crystal & space group & functional & remark & result \\
\hline
rhombohedral Be$_4$Ni$_3$Co & R3 & r2SCAN meta-GGA & - & heat of formation -0.20 eV/atom \\
trigonal TiRhS$_3$ & P3 & r2SCAN+rVV10 & the magnetic order is undecided & maximum atomic magnetic moment μ$_{max}$ 0.20 μ_B; μ$_{0M}$ 0.01 T; magnitude of the spin polarization at the Fermi level 7 %; energetic preference for ferromagnetism over the lowest-lying alternative ordering 0.0 meV per magnetic atom \\